DFT results

(101)-oriented InGaTe₂ surface [I4/mcm], 5.2 Å slab by hybrid DFT (HSE06) => calculated band gap Eg 0.8 eV
Sb₂SSeTe [Cm], sheet, 1 monolayer by SCAN+rVV10 => calculated band gap Eg 0.6 eV
CdZn3S2Se2 [Cm], (010) surface, 9.9 Å film by DFT (PBEsol) => calculated band gap Eg 1.8 eV
MgZn₃S₂Te₂ [Pmm2] by hybrid DFT (HSE06) => calculated band gap Eg 2.1 eV
Ta₂Nb₃Fe [Cm] by hybrid DFT (HSE06) => calculated band gap Eg 0.0 eV
MnPdS2 [R-3m], (11-20) surface, 4.7 Å film by DFT (PBEsol) => calculated band gap Eg 0.0 eV
LiSnBr3 [Cmc21] by HSE12 => calculated band gap Eg 3.8 eV
Hf₃S₂SeTe₃ [Cm], sheet, 1 monolayer by rVV10 => calculated band gap Eg 0.0 eV
KPH [P1] by r2SCAN50 => calculated band gap Eg 5.0 eV
Sr3Ti2O6 [I4/mmm], (101) surface, 11.5 Å film by hybrid DFT (HSE06) => calculated band gap Eg 0.0 eV
(010)-oriented Hf₃TaNb₂C₆ surface [C2/m], 14.4 Å slab by r2SCAN+SOC => calculated band gap Eg 0.0 eV
NbVO5 [P-1] by evGW0@PBEsol => calculated band gap Eg 3.8 eV
NiNb₂S₄Te₂ [C2/m] by DFT (PBEsol) => calculated band gap Eg 0.0 eV
CrMnSe₄ [P2/m], sheet, 2 ML by HISS => calculated band gap Eg 0.0 eV
(100)-oriented Rb₃AuI₂ surface [I4/mmm], 7.6 Å slab by DFT (PBEsol) => calculated band gap Eg 2.7 eV
(001)-oriented TiNbSi₄ surface [C2/m], 7.2 Å slab by DFT (PBEsol) => calculated band gap Eg 0.0 eV
MgMn₂O₈ [P-3m1], sheet, 3 ML by HSEsol => calculated band gap Eg 2.9 eV
(001)-oriented ZrIr₄Sn₆ surface [I-42m], 14.4 Å slab by DFT (PBEsol) => calculated band gap Eg 0.0 eV
GaAlSSe2 [Cc] by B3LYP => calculated band gap Eg 3.6 eV
Lu2Ni2In [P4/mbm] by DFT (PBEsol) => calculated band gap Eg 0.0 eV
Hf3ZrO8 [Pm] by DFT-LDA => calculated band gap Eg 3.2 eV
Pb₃Sn₂S₃Se₂ [I4mm] by hybrid DFT (HSE06) => calculated band gap Eg 0.4 eV
(11-20)-oriented Hf₂CSn surface [R3m], 4.9 Å slab by HSEsol => calculated band gap Eg 0.0 eV
(010)-oriented Pb₂SnS₃ surface [Pmmn], 12.4 Å slab by hybrid DFT (HSE06) => calculated band gap Eg 1.2 eV